DFT-HSE06 predicts that InGa4AsSb4 in Imm2 has a ΔE$_{f}$ of -0.27 eV atom⁻¹. r2SCAN+D3(BJ)-ATM+SOC gives HgGeSb$_{2}$ in #122 (remark: doubtful: it includes the strain energy of another functional's geometry) a ΔE$_{f}$ of 0.06 eV atom⁻¹. PET-OMat-S+D3(BJ) (machine-learned potential) predicts that a sheet of Bi2Sb2S3Te3 in Pm (1 layer) has a ΔE$_{f}$ of -0.21 eV atom⁻¹. PET-OMat-S+D3(BJ) (machine-learned potential) gives InGa$_{2}$S$_{2}$Se in #8 a ΔE$_{f}$ of -0.57 eV atom⁻¹. DFT-r2SCAN predicts that GaAlBAs$_{3}$ in #44 has a ΔE$_{f}$ of -0.22 eV atom⁻¹. DFT-r2SCAN predicts that MoO$_{3}$ (molybdenum(VI) oxide) in #9 (remark: doubtful) has a ΔE$_{f}$ of -2.08 eV atom⁻¹. In the lab, MoO3 (orthorhombic MoO3 type, Pnma) shows a formation enthalpy of -1.955 eV/atom (298 K). DFT-PBEsol gives Ta$_{2}$VFe$_{3}$ in #194 a ΔE$_{f}$ of -0.27 eV atom⁻¹. DFT-r2SCAN predicts that Ag$_{2}$HgGeSe$_{3}$Te in #8 has a ΔE$_{f}$ of -0.21 eV atom⁻¹.